DFT results

compound & system & theory & remark & result \\
\hline
amorphous SiO2 with 4.1 OH per nm² & reaction O-H* + Ru(dmbd)(CO)3 → O-Ru(CO)3(dmbd·H)* (Ru(dmbd)(CO)3 = tricarbonyl(2,3-dimethylbutadiene)ruthenium) at a full inhibitor layer of butylphosphonic acid (bound by BuPO3H2 + OH* → PC4H10O3* + H2O; 3.4 per nm²), less one molecule per cell,, 1.45 nm² cell, gas at 10 Pa & transition-state theory on r²SCAN+rVV10 & not checked against measurements; an unconfirmed saddle; one patch of a glass that a learned potential made; the slab has a lower form; with estimated vibrations & lg(A/s⁻¹) for the forward reaction of the adsorbed reactant, T = 250 °C 13.7; decadic logarithm of the rate coefficient in s⁻¹ for reaction out of the adsorbed state at 250 °C -4.2 \\
clean (110) surface of tungsten & reaction AlMe3 → AlMe2* + Me* (AlMe3 = trimethylaluminium) at a full inhibitor layer of acetic acid (bound by AcOH → C2H3O2* + ½ H2; 7.4 per nm²), less one molecule per cell,, cell footprint 1.48 nm², gas pressure set to 10 Pa & transition-state theory on r²SCAN+rVV10 & not checked against measurements; from a constrained structure, not a true saddle; the inhibitors move aside, over an unknown barrier; the true top may be higher; with estimated vibrations & lg(A/s⁻¹) for the forward reaction of the adsorbed reactant, T = 250 °C 13.1; decadic logarithm of the rate coefficient in s⁻¹ for reaction out of the adsorbed state at 250 °C -1.0 \\
clean (0001) surface of ruthenium & reaction Hf(NMe2)4 → C8H23HfN4* + H* (by C-H scission; Hf(NMe2)4 = tetrakis(dimethylamido)hafnium) at a full inhibitor layer of butylphosphonic acid (bound by BuPO3H2 → PC4H10O3* + ½ H2; 5.7 per nm²), less one molecule per cell,, cell footprint 1.57 nm², gas pressure set to 10 Pa & transition-state theory on r²SCAN+rVV10 & not checked against measurements; from a constrained structure, not a true saddle; the reference layer relaxed to a lower form; with estimated vibrations & lg(A/s⁻¹) for the forward reaction of the adsorbed reactant, T = 250 °C 8.6; decadic logarithm of the rate coefficient in s⁻¹ for reaction out of the adsorbed state at 250 °C -28.2 \\
β-Si$_{3}$N$_{4}$(0001) surface with OH and NH densities of 6.0 and 6.0 nm⁻², respectively & reaction Hacac → acac* + H* (by O-H scission, opening one of the surface's Si-N bonds; Hacac = acetylacetone (enol)), cell footprint 1.50 nm², gas pressure set to 10 Pa & transition-state theory on r²SCAN+rVV10 & this method missed its lab check on sticking probabilities; the slab has a lower form; with estimated vibrations & lg(A/s⁻¹) for the forward reaction of the adsorbed reactant, T = 250 °C 11.5; decadic logarithm of the rate coefficient in s⁻¹ for reaction out of the adsorbed state at 250 °C -8.0 \\
clean TiN (100) facet & reaction Ru(PhEt)(Et-chd) → Ru(PhEt)* + Et-chd* (Ru(PhEt)(Et-chd) = (1-ethyl-1,4-cyclohexadiene)(ethylbenzene)ruthenium) at a full inhibitor layer of ethanol (bound by EtOH → C2H5O* + ½ H2; 6.7 per nm²), cell footprint 1.78 nm², gas pressure set to 10 Pa & transition-state theory on r²SCAN+rVV10 & not checked against measurements; a surface atom is drawn up, over an unknown barrier; from a constrained structure, not a true saddle; its electronic state is in doubt; with estimated vibrations & lg(A/s⁻¹) for the forward reaction of the adsorbed reactant, T = 250 °C 13.9; decadic logarithm of the rate coefficient in s⁻¹ for reaction out of the adsorbed state at 250 °C -46.7 \\
HfO$_{2}$ (amorphous, 6.7 OH/nm²) with the adsorbate from Ru(dmbd)(CO)$_{3}$ → Ru(dmbd)(CO)$_{2}$* + CO & reaction Ru(dmbd)(CO)2* + H2 → Ru(dmbd)(CO)(H2)* + CO, cell footprint 1.19 nm², gas pressure set to 10 Pa & transition-state theory on r²SCAN+rVV10 & not checked against measurements; a higher saddle may lie on the way; one patch of a glass that a learned potential made; the ligand could probably leave far faster unaided; the precursor's own reaction is doubtful; the saddle covers only part of the step; with estimated vibrations & lg(A/s⁻¹) for the forward reaction of the adsorbed reactant, T = 250 °C 13.6; decadic logarithm of the rate coefficient in s⁻¹ for reaction out of the adsorbed state at 250 °C -0.6 \\
amorphous Si$_{2}$N$_{2}$O slab bearing NH$_{2}$ (1.7 nm⁻²), OH (3.4 nm⁻²) and NH (3.4 nm⁻²) & reaction N-H* + B2H6 → N-B2H5* + H2, cell footprint 1.18 nm², gas pressure set to 10 Pa & transition-state theory on r²SCAN+rVV10 & this method missed its lab check on sticking probabilities; a lower path may exist; its edge-sharing tetrahedra may be unusually reactive; one patch of a glass that a learned potential made; other bonds change too; the slab has a lower form; with estimated vibrations & lg(A/s⁻¹) for the forward reaction of the adsorbed reactant, T = 250 °C 11.5; decadic logarithm of the rate coefficient in s⁻¹ for reaction out of the adsorbed state at 250 °C -0.2 \\
bare Mo(110) & reaction TaCl5 → TaCl4* + Cl* at a full inhibitor layer of (dimethylamino)trimethylsilane (bound by SiMe3(NMe2) → SiC5H14N* + ½ H2; 2.0 per nm²), less one molecule per cell,, 1.54 nm² cell, gas at 10 Pa & transition-state theory on r²SCAN+rVV10 & not checked against measurements; with estimated vibrations & lg(A/s⁻¹) for the forward reaction of the adsorbed reactant, T = 400 °C 13.2; decadic logarithm of the rate coefficient in s⁻¹ for reaction out of the adsorbed state at 400 °C 12.6 \\